First-principles data

cubic manganese aluminum (MnAl) in Pm-3m, ε_biax = -0.5% in the (110) plane by LDA => density of states within about 0.2 eV of the Fermi level 1.186 states/eV per atom, mean Fermi velocity 2.349 10⁵ m/s, spin polarisation near the Fermi level -78.27 %, largest spin moment on one atom 1.865 μB [experiment: unstrained MnAl (τ, P4/mmm): ordered moment 1.94 μB (for Mn)]
tetragonal Ti5TaSb2 in P-4m2, uniaxial [001] strain of -1% by r²SCAN (remark: doubtful: the average over energy may be far from the value at the Fermi level itself, and can even change the other way) => density of states within about 0.2 eV of the Fermi level 1.472 states/eV per atom
orthorhombic PtPdGe2 in Pmn2_1, ε_biax = -0.75% in the (001) plane by LAK => density of states within about 0.2 eV of the Fermi level 0.246 states/eV per atom
Cr3C2 in Cmcm, +1.2% uniaxial strain along [010] by HSE06 => density of states within about 0.2 eV of the Fermi level 0.397 states/eV per atom, energy relative to the unstrained cell 1.806 meV/atom, uniaxial stress, positive in tension 5.629 GPa
trigonal LaDyCu2Si2 in P-3m1 by PBEsol (remark: doubtful) => density of states within about 0.2 eV of the Fermi level 1.363 states/eV per atom
tetragonal ZnY2Pd3 in P4/mmm, ε_biax = -2% in the (001) plane by LDA (remark: doubtful: the k-mesh, or the interpolation on it, may be too coarse) => density of states within about 0.2 eV of the Fermi level 0.533 states/eV per atom, energy relative to the unstrained cell 5.020 meV/atom, mean in-plane stress, positive in tension -1.276 GPa
rhombohedral AlB3Sb4 in R3m by OFR2 => density of states within about 0.2 eV of the Fermi level 0.099 states/eV per atom
trigonal RuIr in P-3m1 by vdW-DF (remark: doubtful: the average over energy may be far from the value at the Fermi level itself, and can even change the other way) => density of states within about 0.2 eV of the Fermi level 0.987 states/eV per atom
orthorhombic NbAg2 in Immm by PBEsol => density of states within about 0.2 eV of the Fermi level 0.488 states/eV per atom, mean Fermi velocity 3.902 10⁵ m/s, shear modulus (Hill average) 36.02 GPa, Young's modulus (Hill average) 100.4 GPa, Poisson's ratio (Hill average) 0.394, longitudinal speed of sound in a polycrystal 4.485 km/s
monoclinic Ti4CoAl3 in Cm by PBEsol => density of states within about 0.2 eV of the Fermi level 0.952 states/eV per atom
tetragonal Hf5RhRu4 in P4/mmm, ε_biax = -2% in the (001) plane by PBEsol (remark: doubtful) => density of states within about 0.2 eV of the Fermi level 0.476 states/eV per atom
rhombohedral In2S2Te in R3m by r²SCAN+D3(BJ) => density of states within about 0.2 eV of the Fermi level 0.230 states/eV per atom